an Cd atom dissolved interstitially in amorphous Al₂O₃ (Fermi level at the middle of the band gap) was studied in DD-PBE0 on r²SCAN geometries (remark: not checked against measurements; a learned potential made the glass), where its lowest-energy charge state equals 2 e.
Na interstitial in hydrogenated amorphous silicon nitride (a-SiN:H, 20 at.% H) (Fermi level at the middle of the band gap) was studied in PBEsol on r²SCAN geometries (remark: not checked against measurements; the glass is a bond-switching model; the guest binds to a flaw of the glass in some cells), where its lowest-energy charge state equals 1 e.
Within PBEsol on r²SCAN geometries, Pb dissolved interstitially in a-SiCN:H with 39% H (Fermi level at the middle of the band gap) (remark: not checked against measurements; the glass is a bond-switching model; no lower charge was tried) is found to have a lowest-energy charge state of 0.00 e.
an Zn atom dissolved interstitially in amorphous Ta₂O₅ (Fermi level at the middle of the band gap) was studied in PBEsol on r²SCAN geometries (remark: not checked against measurements; a learned potential made the glass), where its lowest-energy charge state equals 2 e.
Ti on Si's site at the C core of the Frank partial of vacancy type in hexagonal SiC (silicon carbide) [P6₃mc, No. 186] (4H polytype, b = 1/4[0001], line direction ⟨11-20⟩, fault plane (0001), lowest-energy core found, one defect every 12.3 Å along the line) was studied in HSE06 on r²SCAN geometries (remark: not checked against measurements), where its stable q (core site, E_F − E_V = E_g/2) equals 0.00 e, its stable q (bulk site, E_F − E_V = E_g/2) equals 0.00 e, its (+2/0) transition level above the bulk valence band maximum for the defect at the dislocation core equals 0.79 eV and its (0/-1) transition level above the bulk valence band maximum for the defect in bulk material equals 3.00 eV.
Within r²SCAN+rVV10 on r²SCAN geometries, an Al atom dissolved interstitially in amorphous GeO₂ (Fermi level at the middle of the band gap) (remark: not checked against measurements; a learned potential made the glass) is found to have a lowest-energy charge state of 1 e.
an extra Cu atom in amorphous TiO2 (Fermi level at mid-gap) was studied in r2SCAN (remark: not checked against measurements; a learned potential made the glass), where its lowest-energy charge state equals 2 e.
Within r²SCAN+rVV10 on r²SCAN geometries, Ca dissolved interstitially in a-SiCN:H with 39% H (Fermi level at the middle of the band gap) (remark: not checked against measurements; the glass is a bond-switching model; no lower charge was tried) is found to have a lowest-energy charge state of 0.00 e.
Within PBEsol on r²SCAN geometries, normal-density amorphous SiO₂ prepared by bond switching with a single Al interstitial (Fermi level at the middle of the band gap) (remark: not checked against measurements; the glass is a bond-switching model) is found to have a lowest-energy charge state of 1 e.
Within PBEsol on r²SCAN geometries, an K atom dissolved interstitially in amorphous Zr₂Al₂O₇ (Fermi level at the middle of the band gap) (remark: not checked against measurements; a learned potential made the glass) is found to have a lowest-energy charge state of 1 e.
an Zn atom dissolved interstitially in amorphous Si₄O₅N₂ (Fermi level at the middle of the band gap) was studied in PBEsol on r²SCAN geometries (remark: not checked against measurements; a learned potential made the glass; no lower charge was tried), where its lowest-energy charge state equals 0.00 e.
Within HSE06 on r²SCAN geometries, one excess Ru atom in amorphous Si-rich silicon nitride (SiN) hydrogenated to 13 at.% H (Fermi level at the middle of the band gap) (remark: not checked against measurements; the glass is a bond-switching model) is found to have a lowest-energy charge state of 0.00 e.
Within HSE06 on r²SCAN geometries, Ga_As substitutional defect at a 30° Shockley partial with As core in cubic GaAs (gallium arsenide) [F4̄3m, No. 216] (Burgers vector 1/6⟨112⟩, line along ⟨110⟩, glide plane (111), core structure: glide set, with its core atoms paired along the line, one defect per 16.0 Å of line) (remark: not checked against measurements) is found to have a stable q (core site, E_F − E_V = E_g/2) of -1 e, a stable q (bulk site, E_F − E_V = E_g/2) of -1 e, a (+1/0) transition level above the bulk valence band maximum for the defect in bulk material of 0.13 eV, a (0/-1) transition level above the bulk valence band maximum for the defect in bulk material of 0.33 eV and a (-1/-2) transition level above the bulk valence band maximum for the defect in bulk material of 0.73 eV.
one additional Na atom in an amorphous SiO₂ network carrying one OH group per six Si atoms (Fermi level at the middle of the band gap) was studied in DD-PBE0 on r²SCAN geometries (remark: not checked against measurements; the glass is a bond-switching model), where its lowest-energy charge state equals 1 e.
an Zn atom dissolved interstitially in amorphous Al₂O₃ (Fermi level at the middle of the band gap) was studied in DD-PBE0 on r²SCAN geometries (remark: not checked against measurements; a learned potential made the glass), where its lowest-energy charge state equals 2 e.
an Li atom dissolved interstitially in amorphous CaMgSi₂O₆ (Fermi level at the middle of the band gap) was studied in r2SCAN (remark: not checked against measurements; a learned potential made the glass), where its lowest-energy charge state equals 1 e.